Computed values

ordered Rb0.2Cs0.6K0.2F [Cm] | GGA-PBEsol | mean electron mass: 0.43 electron masses
HfPtSi [F-43m] | r²SCAN | mean electron mass: 1.06 electron masses
lithium thiogallate [I-42d] | GGA-PBEsol | mean electron mass: 0.33 electron masses
Li2TeIBr5 [Cm] | rVV10 (remark: doubtful) | mean electron mass: 0.45 electron masses
Ba2ScLiO4 [P4/mmm] | SCAN+rVV10 | mean electron mass: 0.58 electron masses
LaInS2 [P63/mmc] | HSE | mean electron mass: 0.55 electron masses
Ba4SiGeTe4Se4 [Pm] | r²SCAN | mean electron mass: 0.51 electron masses
zinc metastannate [C2/m] | MVS | mean electron mass: 0.26 electron masses